With r²SCAN with HSE06 band edges, we obtain for a vacant hafnium site in monoclinic lithium hafnate (Li$_2$HfO$_3$) (C2/c) a unpaired electrons (charge -4) of 0.00.
With r²SCAN+rVV10 with HSE06 band edges, we obtain for a substitutional antimony impurity at the selenium site in monoclinic gallium selenide (GaSe) (C2/m) (crystallographic site 4i, (x, y, z) = (0.34, 0, 0.32)) (remark: further charges may be stable) a unpaired electrons (charge 0) of 1 and a unpaired electrons (charge -1) of 0.00.
With r²SCAN with HSE06 band edges, we obtain for Se on P's site in Ag2P3 (C2/m) (site 8j at 0.17 0.38 0.68) a unpaired electrons (charge +1) of 0.00, a unpaired electrons (charge 0) of 1 and a unpaired electrons (charge -1) of 0.00.
With r²SCAN with HSE06 band edges, we obtain for a substitutional chlorine impurity at the oxygen site in triclinic Ca$_2$(Se$_2$O$_5$)(SeO$_3$) (P-1) (crystallographic site 2i, (x, y, z) = (0.25, 0.07, 0.96)) a unpaired electrons (charge +1) of 0.00, a unpaired electrons (charge 0) of 1 and a unpaired electrons (charge -1) of 0.00.
With r²SCAN+rVV10 with HSE06 band edges, we obtain for Zn vacancy in MgCdZn2Te4 (I-42m) (remark: further charges may be stable) a unpaired electrons (charge +2) of 0.00, a unpaired electrons (charge 0) of 0.00, a unpaired electrons (charge -1) of 1 and a unpaired electrons (charge -2) of 0.00.
With r²SCAN with HSE06 band edges, we obtain for a substitutional titanium impurity at the niobium site in triclinic KLi$_4$NbO$_5$ (P-1) a unpaired electrons (charge +2) of 1, a unpaired electrons (charge +1) of 0.00, a unpaired electrons (charge 0) of 1 and a unpaired electrons (charge -1) of 0.00.
Calculations on antisite gallium on the indium sublattice in rhombohedral InGaO$_3$ (R-3) with r²SCAN with HSE06 band edges yield a unpaired electrons (charge +1) of 1 and a unpaired electrons (charge 0) of 0.00.
Calculations on antisite aluminum on the copper sublattice in 2H delafossite cuprous aluminate with r²SCAN with HSE06 band edges yield a unpaired electrons (charge +2) of 0.00, a unpaired electrons (charge +1) of 1, a unpaired electrons (charge 0) of 0.00 and a unpaired electrons (charge -1) of 1.
Calculations on a substitutional chlorine impurity at the sulfur site in tetragonal germanium disulfide (GeS$_2$) (I-42d) with r²SCAN with HSE06 band edges yield a unpaired electrons (charge +1) of 0.00, a unpaired electrons (charge 0) of 1 and a unpaired electrons (charge -1) of 0.00.
Calculations on Zn on S's site in wurtzite ZnS (P63mc) with r²SCAN with HSE06 band edges yield a unpaired electrons (charge +2) of 0.00, a unpaired electrons (charge +1) of 1, a unpaired electrons (charge 0) of 0.00 and a unpaired electrons (charge -1) of 1.
With r²SCAN with HSE06 band edges, we obtain for a substitutional nitrogen impurity at the oxygen site in thoreaulite (SnTa$_2$O$_6$) (8f site at (0.22, 0.06, 0.35)) (remark: further charges may be stable) a unpaired electrons (charge 0) of 1 and a unpaired electrons (charge -1) of 0.00.
Calculations on a substitutional magnesium impurity at the gallium site in tetragonal calcium selenogallate (CaGa$_2$Se$_4$) (I422) with r²SCAN+rVV10 with HSE06 band edges (remark: further charges may be stable) yield a unpaired electrons (charge 0) of 1 and a unpaired electrons (charge -1) of 0.00.
Calculations on interstitial silicon in pectolite (NaCa$_2$Si$_3$O$_8$(OH)) with r²SCAN with HSE06 band edges yield a unpaired electrons (charge +4) of 0.00, a unpaired electrons (charge +2) of 0.00, a unpaired electrons (charge +1) of 1, a unpaired electrons (charge 0) of 0.00, a unpaired electrons (charge -1) of 1 and a unpaired electrons (charge -2) of 0.00.
Calculations on antisite sulfur on the molybdenum sublattice in bulk Janus 3R-molybdenum sulfide selenide with r²SCAN+rVV10 with HSE06 band edges yield a unpaired electrons (charge 0) of 0.00, a unpaired electrons (charge -1) of 1 and a unpaired electrons (charge -2) of 0.00.
Calculations on a vacant hydrogen site in monoclinic Pr$_2$(HPO$_3$)$_3$·H$_2$O (P2$_1$/c) (4e site (0.14, 0.75, 0.33)) with r²SCAN with HSE06 band edges yield a unpaired electrons (charge +1) of 0.00, a unpaired electrons (charge 0) of 1 and a unpaired electrons (charge -1) of 0.00.
With r²SCAN with HSE06 band edges, we obtain for Zn on Mg's site in MgNH (P6/m) (site 6k at 0.13 0.72 0.5) a unpaired electrons (charge +1) of 1 and a unpaired electrons (charge 0) of 0.00.
With r²SCAN+rVV10 with HSE06 band edges, we obtain for a vacant tellurium site in sulvanite-type copper vanadium telluride a unpaired electrons (charge +1) of 1 and a unpaired electrons (charge 0) of 0.00.
Calculations on a substitutional oxygen impurity at the antimony site in trigonal Li$_3$HoSb$_2$ (P-3m1) with r²SCAN with HSE06 band edges yield a unpaired electrons (charge +1) of 0.00 and a unpaired electrons (charge 0) of 1.
With r²SCAN with HSE06 band edges, we obtain for a substitutional magnesium impurity at the lanthanum site in hexagonal lanthanum fluoride selenide (LaSeF) (P6$_3$/mmc) (remark: further charges may be stable) a unpaired electrons (charge 0) of 1 and a unpaired electrons (charge -1) of 0.00.
With r²SCAN+rVV10 with HSE06 band edges, we obtain for Mg vacancy in MgZnSe2 (Pna21) a unpaired electrons (charge -1) of 1 and a unpaired electrons (charge -2) of 0.00.
With r²SCAN with HSE06 band edges, we obtain for a vacant rhodium site in monoclinic Ti$_2$RhIrAs$_2$ (Pm) (1a position with (x, y, z) = (0.19, 0, 0.56)) a unpaired electrons (charge +1) of 0.00 and a unpaired electrons (charge 0) of 1.
Calculations on interstitial O in Ba4AgAuO6 (Cmcm) with r²SCAN with HSE06 band edges (remark: further charges may be stable) yield a unpaired electrons (charge 0) of 0.00, a unpaired electrons (charge -1) of 1 and a unpaired electrons (charge -2) of 0.00.
With r²SCAN with HSE06 band edges, we obtain for a substitutional fluorine impurity at the oxygen site in monoclinic Rb$_2$Na$_3$ReO$_6$ (C2/m) (crystallographic site 4i, (x, y, z) = (0.3, 0, 0.67)) (remark: further charges may be stable) a unpaired electrons (charge +1) of 0.00 and a unpaired electrons (charge 0) of 1.
With r²SCAN with HSE06 band edges, we obtain for a vacant magnesium site in monoclinic Mg$_4$ZnO$_5$ (C2/m) (crystallographic site 4i, (x, y, z) = (0.2, 0, 0.8)) a unpaired electrons (charge -1) of 1 and a unpaired electrons (charge -2) of 0.00.
Calculations on a vacant cadmium site in tetragonal HgCd$_3$Te$_4$ (P-4m2) (2f position, fractional coordinates 0.5, 0.5, 0.25) with r²SCAN+rVV10 with HSE06 band edges yield a unpaired electrons (charge +2) of 0.00, a unpaired electrons (charge 0) of 0.00, a unpaired electrons (charge -1) of 1 and a unpaired electrons (charge -2) of 0.00.
Calculations on antisite selenium on the zinc sublattice in rhombohedral CdZnSe$_2$ (R3m) with r²SCAN+rVV10 with HSE06 band edges yield a unpaired electrons (charge +1) of 1, a unpaired electrons (charge 0) of 0.00, a unpaired electrons (charge -1) of 1 and a unpaired electrons (charge -2) of 0.00.
With r²SCAN+rVV10 with HSE06 band edges, we obtain for La on Sr's site in Sr2SnS4 (Ama2) (site 4a at 0 0 0) (remark: further charges may be stable) a unpaired electrons (charge +1) of 0.00 and a unpaired electrons (charge 0) of 1.
With r²SCAN with HSE06 band edges, we obtain for a vacant niobium site in trigonal BaNbSbO$_6$ (P-31c) a unpaired electrons (charge +1) of 0.00, a unpaired electrons (charge 0) of 1, a unpaired electrons (charge -1) of 0.00, a unpaired electrons (charge -2) of 1, a unpaired electrons (charge -3) of 0.00 and a unpaired electrons (charge -5) of 0.00.
Calculations on interstitial Cd in MgCd2Te3 (Cc) with r²SCAN+rVV10 with HSE06 band edges (remark: further charges may be stable) yield a unpaired electrons (charge +2) of 0.00, a unpaired electrons (charge +1) of 1 and a unpaired electrons (charge 0) of 0.00.
With r²SCAN with HSE06 band edges, we obtain for Si on B's site in Ba2BN2F (Pnma) a unpaired electrons (charge +1) of 0.00, a unpaired electrons (charge 0) of 1, a unpaired electrons (charge -1) of 0.00 and a unpaired electrons (charge -2) of 1.
Calculations on S vacancy in CaCuSF (P4/nmm) with r²SCAN with HSE06 band edges (remark: further charges may be stable) yield a unpaired electrons (charge 0) of 0.00, a unpaired electrons (charge -1) of 1 and a unpaired electrons (charge -2) of 0.00.
Calculations on a substitutional fluorine impurity at the oxygen site in scheelite-type rubidium periodate with r²SCAN with HSE06 band edges yield a unpaired electrons (charge +1) of 0.00, a unpaired electrons (charge 0) of 1 and a unpaired electrons (charge -1) of 0.00.